DFT results

Pd1 S1 Se1 (Pca2_1), under biaxial strain of +1% in the (001) plane | rev-vdW-DF2 | lattice constant a: 5.837 Å | lattice constant b: 5.742 Å | lattice constant c: 7.194 Å | density: 5.991 g/cm³ | mean distance to the nearest neighbour: 2.307 Å | shortest distance from Se to its first shell of neighbours: 2.274 Å
Hg2 S1 Te1 (P3m1), +1% uniaxial strain parallel to [0001] | PBEsol | lattice constant a: 4.367 Å | lattice constant c: 7.276 Å | density: 7.752 g/cm³ | mean distance to the nearest neighbour: 2.622 Å | shortest distance from Te to its first shell of neighbours: 2.774 Å | longest distance from Te to its first shell of neighbours: 2.820 Å
GeBi2Sb2Te7 (P-3m1), -3.6% biaxial strain in the (0001) plane | rev-vdW-DF2 | lattice constant a: 4.190 Å | lattice constant c: 24.72 Å | density: 7.188 g/cm³ | mean distance to the nearest neighbour: 3.023 Å | shortest distance from Bi to its first shell of neighbours: 3.043 Å | longest distance from Bi to its first shell of neighbours: 3.229 Å
C1 Hf1 Se1 Zr1 (R3m), under biaxial strain of -1.2% in the (0001) plane | PBEsol | lattice constant a: 3.393 Å | lattice constant c: 18.86 Å | density: 9.555 g/cm³ | mean distance to the nearest neighbour: 2.398 Å | shortest distance from Se to its first shell of neighbours: 2.755 Å | longest distance from Se to its first shell of neighbours: 2.795 Å
I1 N1 Ti1, 2D sheet | PBEsol | lattice constant a: 3.494 Å | lattice constant b: 3.942 Å | mean distance to the nearest neighbour: 2.269 Å | height between the outermost atoms: 5.738 Å | shortest distance from N to its first shell of neighbours: 2.001 Å | longest distance from N to its first shell of neighbours: 2.016 Å
S3 Se1 Sn2, 2D sheet, uniaxially strained by +3% along a shortest lattice vector | r2SCAN | lattice constant a: 3.825 Å | lattice constant b: 12.75 Å | mean distance to the nearest neighbour: 2.574 Å | height between the outermost atoms: 3.226 Å | shortest distance from Se to its first shell of neighbours: 2.686 Å | longest distance from Se to its first shell of neighbours: 2.713 Å
Bi1 Mn1 O5 Pb1 (C2/m) | PBE+U | lattice constant a: 13.36 Å | lattice constant b: 5.564 Å | lattice constant c: 7.207 Å | β of the conventional cell: 111.7 °
K3BiMn2O6 (Fddd) | PBE+U | lattice constant a: 7.293 Å | lattice constant b: 9.636 Å | lattice constant c: 20.52 Å